Simulation summary

## cubic Ag3Ir in Pm-3m
MS2 results
ΔEf: 0.44 eV atom⁻¹

## monoclinic Ba2O8Sn3 in C2/m, biaxially strained by +1.5% in the (001) plane
HISS results
remark: without LO-TO splitting
highest-frequency Γ mode without LO–TO splitting: 660 cm⁻¹

## Bi4Se2S in R-3m
GFN1-xTB (tight binding) results
C44: 61.00 GPa
ν_VRH: 0.320

## rhombohedral ordered PbZr0.5Hf0.5O3 in R3m
SevenNet-0 (machine-learned potential) results
incompressibility: 121 GPa

## In2SnI4 in C2/m
DSH results
computed electronic band gap: 2.24 eV

## monoclinic Ge2P6SiZn3 in C2
HSE06 results
crystal density: 3.898 g cm⁻³
mean NN distance: 2.318 Å
unit-cell edge length a: 12.26 Å
b lattice parameter: 5.347 Å
cell parameter along the c axis: 7.683 Å
conventional unit cell angle β: 110.0 °

## hexagonal AgNaTe in P63/mmc
HSE06 results
ΔEf: -0.65 eV atom⁻¹

## tetragonal HfPt4Sb4Ti2 in I-42m
r²SCAN results
conduction-band effective mass: 0.85 m₀

## cubic BaSi2 in P4332, biaxially strained by -2% in the (111) plane
PBEsol results
softest optical mode frequency at q = 0 (negative if unstable): 55.59 cm⁻¹

## orthorhombic Ru10TaTi in Imm2
PBEsol results
D(E) averaged from about 0.4 eV below to about 0.4 eV above EF: 1.033 states/eV per atom
Voigt–Reuss–Hill shear modulus: 151.6 GPa
aggregate Young's modulus Y (VRH): 389.7 GPa
highest Γ-point phonon frequency of the simulation cell: 257.8 cm⁻¹
formation energy referenced to the P-62m phases of TaRu5 and TiRu5: 2.738 meV/atom
ν_VRH: 0.285

## tetragonal AuSbSr2 in P4/mmm
r²SCAN results
ΔEf: -0.97 eV atom⁻¹

## Na2CdSnTe4 in I-4
MACE-MPA-0 (machine-learned potential) results
incompressibility: 17 GPa

## rhombohedral CaF6Si in R-3
PET-MAD-S 1.6 (machine-learned potential) results
softest optical mode frequency at q = 0 (negative if unstable): 97.10 cm⁻¹

## monoclinic O4Rb4Ru in C2/m
TPSSh results
largest atomic spin magnetic moment: 1.295 μ_B

## rhombohedral AsInSeZn in R3m, biaxially strained by +0.5% in the (0001) plane
HSE06 results
computed direct gap Eg,dir: 0.974 eV
E(ε) − E(0): 0.379 meV/atom
mean in-plane stress (negative in compression): 0.604 GPa

## tetragonal GaIn2Zr in I4/mmm, pressurized to 1 GPa
HSE06 results
V/N: 20.4 A^3/atom